| Crystal | Case | Functional | Remark | Result |
|---|---|---|---|---|
| amorphous InGaZnO_x (In/Ga/Zn molar ratio 1/3/6) | Zn atom (bonded to 4 O; 2.59 Å from the defect) at interstitial H (charge +1; as a hydroxyl; nearest metals Zn at 2.5 Å, Zn at 2.5 Å, Zn at 2.6 Å, Ga at 3.1 Å and In at 3.6 Å) | DFT-r2SCAN | such values missed their lab check; a learned potential made the glass; includes a lasting rearrangement of the glass | ⁶⁷Zn NMR quadrupolar coupling parameter C_Q 15.1 MHz; EFG tensor asymmetry 0.47 |
| amorphous In-Zn-O with In:Zn = 1:2 | Zn atom (bonded to 4 O; to 5 O without the defect; 1.80 Å from the defect) at an O vacancy (charge 0; the missing O was bonded to 1 In and 3 Zn; nearest metals Zn at 1.5 Å, Zn at 1.7 Å, Zn at 1.8 Å, In at 2.8 Å and In at 2.9 Å) | DFT-r2SCAN | such values missed their lab check; a learned potential made the glass | ⁶⁷Zn NMR quadrupolar coupling parameter C_Q -23.2 MHz; EFG tensor asymmetry 0.18 |
| amorphous InGaZnO_x (In/Ga/Zn molar ratio 5/1/3) | Zn atom (bonded to 4 O; 3.91 Å from the defect) at an O vacancy (charge +2; the missing O was bonded to 1 In and 3 Zn; nearest metals Zn at 2.2 Å, In at 2.2 Å, Zn at 2.3 Å, Zn at 2.3 Å and In at 2.8 Å) | HSE06 on r2SCAN geometries | such values missed their lab check; a learned potential made the glass | ⁶⁷Zn NMR quadrupolar coupling parameter C_Q -22.1 MHz |
| amorphous In-Zn-O with In:Zn = 1:5 | Zn atom (bonded to 4 O; 3.71 Å from the defect) at interstitial H (charge -1; as H on metal; nearest metals Zn at 1.7 Å, Zn at 1.8 Å, Zn at 2.2 Å, Zn at 2.7 Å and Zn at 2.7 Å) | DFT-r2SCAN | such values missed their lab check; a learned potential made the glass; usually not the lowest form at this charge | ⁶⁷Zn NMR quadrupolar coupling parameter C_Q 16.7 MHz; EFG tensor asymmetry 0.74 |